DFT results

reaction Ru(dmpd)* + O* → Ru* + CH3C(CH2)CHC(CH2)(CH3)O* on Ru(10-15), dmpd: 2,4-dimethylpentadienyl; rev-vdW-DF2 (remark: this method missed its lab check; a much lower path may exist; an earlier saddle may be higher); activation energy Ea (reference: reactants adsorbed separately): 2.24 eV
reaction HF* + O* → OH* + F* on Mo(110) precovered with 6.2 O per nm², in-plane cell area 1.12 nm²; optB88-vdW//rev-vdW-DF2 (remark: the same calculation in rev-vdW-DF2 missed its lab check on clean surfaces' barriers); activation energy Ea (reference: reactants adsorbed separately): 0.08 eV; reverse activation barrier from the separately adsorbed products: 0.75 eV; transition-state destabilisation relative to the clean surface, both energies referenced to the gas (positive = less stable): 0.31 eV